r2SCAN+rVV10 run on Sr₂NiO₃ (#71) finished: density = 5.60 g/cm³, energy above competing phases = -21 meV/atom, cohesive energy = 5.33 eV/atom
r2SCAN meta-GGA run on MgSc₃ZrN₅ (#8) finished: density = 4.67 g/cm³, energy above competing phases = 1 meV/atom, cohesive energy = 6.29 eV/atom
BEEF-vdW run on Nb3Ru (Fm-3m) finished: density = 9.33 g/cm³, energy above competing phases = 11 meV/atom, states at Fermi level = 0.60 per eV per atom
r2SCAN meta-GGA run on Ti5Mo2Zn2C6 (R3m) finished: density = 6.21 g/cm³, energy above competing phases = 44 meV/atom, cohesive energy = 6.22 eV/atom, states at Fermi level = 0.34 per eV per atom
r2SCAN meta-GGA run on CsLa₄Ni₉ZnGe₁₀ (#9) finished: density = 7.10 g/cm³, energy above competing phases = 45 meV/atom, cohesive energy = 4.52 eV/atom, states at Fermi level = 0.51 per eV per atom
r2SCAN meta-GGA run on SrNiO₂ (#14), no spin finished: density = 5.20 g/cm³, cohesive energy = 5.10 eV/atom
r2SCAN+rVV10 run on Bi2SF4 (R-3m) finished: density = 8.39 g/cm³, energy above competing phases = 61 meV/atom, cohesive energy = 3.76 eV/atom
r2SCAN meta-GGA run on TiSn₂O₄ (#135) finished: density = 5.38 g/cm³, energy above competing phases = 23 meV/atom, cohesive energy = 5.43 eV/atom